compound; case; theory; Si-O Wiberg bond order (bond to the leaving group); intrinsic atomic orbital charge on the central Si [e]; intrinsic atomic orbital charge on the leaving O [e]; Si-O Wiberg bond order (forming bond)
first transition state in the aqueous cleavage of the Si-O bond of Si(CH3)3-OSiH3 (a cluster model of a low-k organosilicate) by water (helped by ethylenediamine); "3 further explicit waters, etchant at 1 mol/L, associative path; at this point: Si-O forms and H transfer"; ωB97M-V/SMD//B3LYP-D4; 0.55; 1.51; -1.01; 0.19